First-principles data

When an N atom (bonded to 2 C and Si) of intact adsorbed SiMe2(NMe2)2 on fluorinated wurtzite-phase ZnO(101̄0) carrying 11.9 F/nm² (at a coverage of 0.75/nm²) is calculated with r²SCAN ΔSCF on r²SCAN+rVV10 geometries (remark: not checked against measurements; the surface is metastable, as it has a lower form; a bond of the surface opens), the N 1s XPS chemical shift vs. N bonded to 2 C and one Si in gas-phase BDMADMS is 1.52 eV, the initial-state N 1s binding-energy shift vs. N bound to 2 C and Si in gas-phase bis(dimethylamino)dimethylsilane is 2.69 eV and the relaxation part of the N 1s BE shift with respect to N bonded to 2 C and one Si in gas-phase BDMADMS is -1.17 eV.